First-principles data

[DFT (LDA)] face-centered cubic elemental ruthenium: bulk modulus = 357 GPa [observed: Ru (P63/mmc): bulk modulus 320.8 GPa (300 K)]
[HSE06@PBE] SnGe2SiS5 (space group Cm): computed band gap = 1.20 eV
[DFT (LDA)] NiPtSi2 (space group No. 31), -2.4% (001) biaxial strain, out-of-plane dimension fixed: mean distance to the nearest neighbour = 2.302 Å, shortest distance from Si to its first shell of neighbours = 2.301 Å, longest distance from Si to its first shell of neighbours = 2.648 Å
[WC] Lu2Sc2Si3 (space group No. 187): density of states within about 0.2 eV of the Fermi level = 0.722 states/eV per atom
[MACE-MPA-0 (machine-learned potential)] Cd3MgO4 (space group No. 38): volume = 16.5 Å³ per atom
[DFT-PBE] BaSrZrTiO6 (space group Pmm2) (remark: doubtful): hole mass (harmonic mean over directions) = 1.313 m_e
[DFT (LDA)] BaHfFe2Si2 (space group P4mm), -1.6% biaxial strain in the (100) plane: density of states within about 0.2 eV of the Fermi level = 0.693 states/eV per atom, energy relative to the unstrained cell = 4.664 meV/atom, mean in-plane stress, positive in tension = -2.398 GPa
[PET-OMat-S (machine-learned potential)] Ag2Au3Bi3In2 (space group No. 12), +1.5% [100]/[010] shear strain: energy relative to the unstrained cell = 0.190 meV/atom, shear stress = 0.146 GPa
[DFT-PBE] cubic perovskite rubidium trifluoromanganate (space group No. 221), uniaxial strain ∥ [110]: +3%: largest spin moment on one atom = 4.791 μB
[DFT-PBEsol] pyrophanite (manganese metatitanate) (space group No. 148) (remark: doubtful): mean electron effective mass = 2.27 electron masses
[DFT (r2SCAN)] WAs2 (space group C2/m), -1.6% biaxial strain in the (010) plane: density of states within about 0.2 eV of the Fermi level = 0.383 states/eV per atom
[PET-OMat-S (machine-learned potential)] Ga6KNa3 (space group No. 107), P = 4.5 GPa: volume = 22.3 Å³ per atom
[DFT (LDA)] SnGeTe4 (space group Cmc21), +1.5% biaxial strain in the (010) plane, other dimensions held: density of states within about 0.4 eV of the Fermi level = 0.426 states/eV per atom
[GLLB-SC] Bi3Ca2Mg4Sb (space group No. 8) (remark: doubtful): mean electron effective mass = 0.09 electron masses
[DFT (r2SCAN)] GeN8Si3SnZr (space group No. 160), uniaxial strain ∥ [0001]: +2.4%: computed smallest direct gap = 1.181 eV
[PET-OMAD-S+D3(BJ) (machine-learned potential)] CuLiS2 (space group No. 58), -4.5% isotropic strain within the (010) plane: energy relative to the unstrained cell = 23.13 meV/atom, mean in-plane stress, positive in tension = -5.922 GPa
[DFT (LDA)] HgS2Zn (space group No. 160): density = 6.351 g/cm³, mean distance to the nearest neighbour = 2.352 Å, lattice constant a = 3.916 Å, lattice constant c = 19.50 Å, mean distance from the S site to its 4 nearest neighbours = 2.417 Å
[PET-MAD-S 1.6 (machine-learned potential)] PbS2Ta (space group No. 194), -1.6% isotropic strain within the (0001) plane: energy relative to the unstrained cell = 6.669 meV/atom, mean in-plane stress, positive in tension = -3.095 GPa
[vdW-DF-C09] PdS4Zr (space group No. 10): bulk modulus = 49 GPa
[PET-OMAD-S (machine-learned potential)] Ge8Mo3Ti (space group No. 6): volume = 15.6 Å³ per atom
[DFT-PBEsol] GaN2Sc (space group No. 115), with the lattice vectors of GaAlN2: computed band gap = 2.53 eV
[DFT-PBEsol] In2AsSb (space group P-4m2): lattice constant a = 4.458 Å, lattice constant c = 6.300 Å, density = 5.654 g/cm³, mean distance to the nearest neighbour = 2.700 Å
[DFT-PBEsol] MgHgTe2 (space group P3m1) (remark: doubtful): lowest optical phonon at the zone centre (negative if imaginary) = 28.11 cm⁻¹
[HSE06@PBE] GeSe2Sn (space group No. 26), +1.5% (001) biaxial strain, out-of-plane dimension fixed: computed smallest direct gap = 1.212 eV